First-principles data

* La₂Ni₄SbP₃ in P-4m2: DFT-r2SCAN average interband contribution to Im(ε) in the 800–2500 nm range 28